Simulation summary

We ran ωB97X-D3(BJ) on gaseous Ru(PF3)5 (name: pentakis(trifluorophosphine)ruthenium) and found that its shortest centre–ligand Ru–P bond distance is 2.200 Å, its max. central atom-ligand distance d(Ru-P) is 2.215 Å, its minimum P-Ru-P angle is 90 deg and its max. bond angle P-Ru-P is 180 deg.